First-principles data

At the r²SCAN+rVV10 level, the etch step (*O)2GeF2 + HF(g) + H2O(g) → (*O)GeF3 + *OH + H2O(g) (HF breaking the Ge-O back bond, with H2O as the proton's relay; once the site has reacted with 1 HF; Ge in place of the reacting Si atom) on α-cristobalite SiO2(101) with 4.9 single silanols per nm² (1.63 nm² cell) (remark: the saddle may be that of another motion) shows a ZPE correction to the activation energy from the adsorbed state of 0.02 eV and a zero-point energy correction to the TS energy with respect to the isolated reactants of 0.20 eV. According to r²SCAN+rVV10, the reaction O-H* + Co(iPr-amd)2 → O-Co(iPr-amd)* + HiPr-amd (first ligand exchange; iPr-amd = N,N'-diisopropylacetamidinato) on OH-terminated α-Al2O3(0001) with a bridging-OH coverage of 15.3 per nm² (1.37 nm² cell) (remark: crowded by its periodic images) has a zero-point energy correction to the activation energy from the adsorbed state of -0.11 eV and a ZPE correction to the transition state energy, referenced to the separated reactants of -0.12 eV. According to r²SCAN+rVV10, the etch step (*Ge)2(*GeH)Ge(OH) + H2O(g) → (*Ge)(*GeH)Ge(OH)2 + *GeH (H2O breaking the Ge-Ge back bond) on Ge(100)-(2×1) surface with one OH and one H per dimer (all OH on the same side of the dimer row) (at the Ge that starts bonded to O at 1.80, Ge at 2.44, Ge at 2.45 and Ge at 2.52 Å, whose 2.45 Å bond breaks, 1.28 nm² cell) has a ZPE correction to the activation energy from the adsorbed state of -0.16 eV, a zero-point energy correction to the TS energy with respect to the isolated reactants of -0.06 eV, a zero-point vibrational energy (ZPVE) correction to the pre-reaction adsorption energy of 0.1 eV and a ZPE correction to ΔE_rxn (product relative to separated reactants) of 0.00 eV.